DFT results

tetragonal Ca1 Sr8 (I4/mmm)
functional: PBEsol
lowest ω$_{opt}$(Γ) (< 0 if imaginary): 59.08 cm⁻¹

rhombohedral Fe4 Ni3 Pt1 (R3m)
functional: EAM (force field)
lowest ω$_{opt}$(Γ) (< 0 if imaginary): 36.16 cm⁻¹

orthorhombic Ag2 In1 Mg8 (Imm2)
functional: PBEsol
lowest ω$_{opt}$(Γ) (< 0 if imaginary): 28.21 cm⁻¹

tetragonal Ag4 Ca5 Zn1 (P4/mmm)
functional: MACE-MPA-0 (machine-learned potential)
lowest ω$_{opt}$(Γ) (< 0 if imaginary): 37.15 cm⁻¹

orthorhombic Al1 Mn1 Si1 (Pnma)
functional: PET-OMat-S (machine-learned potential)
lowest ω$_{opt}$(Γ) (< 0 if imaginary): 168.8 cm⁻¹

hexagonal Ga1 La1 Pd1 (P$\bar{6}$2m)
functional: PBEsol
lowest ω$_{opt}$(Γ) (< 0 if imaginary): 66.61 cm⁻¹

monoclinic Br6 Mg2 Ni1 (C2/m)
functional: rVV10
lowest ω$_{opt}$(Γ) (< 0 if imaginary): 51.61 cm⁻¹

tetragonal Fe1 Pt2 Ti1 (I4/mmm)
functional: EAM (force field)
lowest ω$_{opt}$(Γ) (< 0 if imaginary): 107.8 cm⁻¹

trigonal Ni2 Si6 Ti1 (P$\bar{3}$m1)
functional: PBEsol
lowest ω$_{opt}$(Γ) (< 0 if imaginary): 108.5 cm⁻¹

tetragonal Bi2 Ti4 V1 (I4/mcm)
functional: PBEsol
lowest ω$_{opt}$(Γ) (< 0 if imaginary): 64.33 cm⁻¹

orthorhombic Ba2 N3 P1 (Cmcm)
functional: PET-OMat-S (machine-learned potential)
lowest ω$_{opt}$(Γ) (< 0 if imaginary): 69.01 cm⁻¹

monoclinic ordered Mn$_2$Ga$_{0.5}$Al$_{2.5}$ (C2/m)
functional: PBEsol
lowest ω$_{opt}$(Γ) (< 0 if imaginary): 109.0 cm⁻¹

In2GaAl2Sb5 (I-4m2)
functional: PET-OMAD-S+D3(BJ) (machine-learned potential)
lowest ω$_{opt}$(Γ) (< 0 if imaginary): 38.26 cm⁻¹

tetragonal Co1 Ti3 Zn2 (P4/mmm)
functional: MACE-MPA-0 (machine-learned potential)
lowest ω$_{opt}$(Γ) (< 0 if imaginary): 85.62 cm⁻¹

monoclinic As1 B3 N1 P1 (Cm)
functional: PBEsol
lowest ω$_{opt}$(Γ) (< 0 if imaginary): 140.6 cm⁻¹

Ba2Zn2O2SeTe (P3m1)
functional: PBEsol
lowest ω$_{opt}$(Γ) (< 0 if imaginary): 41.93 cm⁻¹